first transition state in the aqueous oxidation of the Si-H bond of Si(SiH3)(OH)2-H (a cluster model of silicon) by H2O2 with HCl, 3 further explicit waters, etchant at 1 mol/L, its parts already together, multistep oxidation; at this point: Si-O forms and 2 H transfers
functional: ωB97M-V/SMD//B3LYP-D4
Si-H Wiberg bond order (bond to the leaving group): 0.86
intrinsic atomic orbital charge on the central Si: 1.16 e
intrinsic atomic orbital charge on the leaving H: -0.18 e
Si-O Wiberg bond order (forming bond): 0.41

t-phase Hf0.75Zr0.25O2 (P42/nmc) with 6.25% Ca (cation-site basis) and 3.12% compensating O vacancies (O-site basis), stress-free, one quasi-random Hf23Zr7Ca2O62 cell
functional: LDA
remark: the same calculation in r2SCAN+rVV10 missed its lab check; the tetragonal cell is distorted, and is tetragonal only on average; linear only in small fields
mean static permittivity (at fixed strain): 34.5
lowest principal static permittivity (at fixed strain): 25.1
middle principal static permittivity (at fixed strain): 33.9
highest principal static permittivity (at fixed strain): 44.4